DFT results

Ba2AlNbO6 (barium aluminum niobate) (Fm-3m) / r²SCAN+D3(BJ)-ATM / lowest optical-branch frequency at the BZ center (negative for an imaginary mode) 141.0 cm⁻¹ / average electronic part of the relative permittivity 4.533 / direction-averaged n(0) 2.129 / optical birefringence (extraordinary minus ordinary) 0.000
Ag5 Al1 (P4/mmm), pressure: 1.5 GPa / DFT-PBEsol / atomic volume 16.2 Å^3/atom
Hf1 Mg2 N4 Ti1 (P2/m), uniaxial strain ε = +0.5% along [001] / DFT-r2SCAN / calculated bandgap energy 0.96 eV
As4 Ge1 Sn1 Zn2 (I-4) / DFT-r2SCAN / conduction-band effective mass 0.03 m₀